Simulation summary

gas-phase ion-pair formation e⁻ + SiH3CH2SiH2Me → SiH3CHSiH2CH3⁺ (rearranged) + H⁻ + e⁻, parent molecule: 1,3-disilabutane | B2GP-PLYP-D3(BJ)//ωB97X-D3(BJ) (remark: not checked against measurements) | 0 K thermochemical threshold energy 9.57 eV